Simulation summary

## Mo2O3 [R-3c]
PBEsol+DMFT results
long-time d-shell moment in the paramagnet (maximum over sites): 0.045 μ_B
largest instantaneous d-shell moment m_inst: 1.627 μ_B
mass enhancement factor: 1.138

## β-WSi2, +1% uniaxial strain along [1-100]
MACE-MPA-0 (machine-learned potential) results
lowest optical phonon frequency at Γ (imaginary shown as negative): 118.4 cm⁻¹